1. TiSi2 (Cmcm), interstitial Al: PBEsol on r²SCAN geometries (remark: not checked against measurements; it pushes an atom of Si off its site) dissolution energy of Al, referenced to bulk Al 4.34 eV
2. gaseous ZnEt2(NHMe2), name: (dimethylamine)diethylzinc: binary-encounter-Bethe (BEB) theory on Hartree-Fock orbitals with an ωB97M-V threshold (remark: this method missed its lab check) maximum of the total ionization cross section σ_ion(E) for electron collisions 22.4 Å²